formula	symmetry	method	result
Sc9Tl3C2	P-3m1	r2SCAN+rVV10	density 6.24 g cm⁻³; energy above the convex hull of competing phases 7 meV atom⁻¹; cohesion energy 4.95 eV per atom; N(EF) 0.71 per eV per atom
BaCu8As4	I4/m	DFT-r2SCAN	net magnetization 0.00 μB per atom